First-principles data

diamond cubic Si (Fd-3m), interstitial vanadium (V, which isn't a vacancy), charge +2, spin 3/2, about Td symmetry, nucleus: Si with 4 Si at 2.34 to 2.42 Å and 1 V at 2.48 Å, 2.48 Å from the atom with the most spin, mean of 4 alike | r2SCAN on HSE06 geometries (remark: the isotropic part lacks core polarization) | ²⁹Si isotropic hyperfine coupling constant: 17.1 MHz | ²⁹Si anisotropic HFCC A_aniso (A∥ = A_iso + 2A_aniso): -0.17 MHz